Simulation summary

Calculations on a Cr substitutional on La in hexagonal lanthanum(III) oxide (charge -2, spin 5/2, about C1 symmetry, nucleus: La with 7 O at 2.35 to 2.95 Å, 3.37 Å from the atom with the most spin, mean of 2 alike) with hybrid DFT (HSE06) (remark: hardly checked against measurements for such a metal; this charge is never the stable one; the ground state is unsure; the isotropic part lacks core polarization) yield an isotropic ¹³⁹La hyperfine coupling a of 2.04 MHz and an axial ¹³⁹La hyperfine coupling b (A∥ = a + 2b) of 0.73 MHz.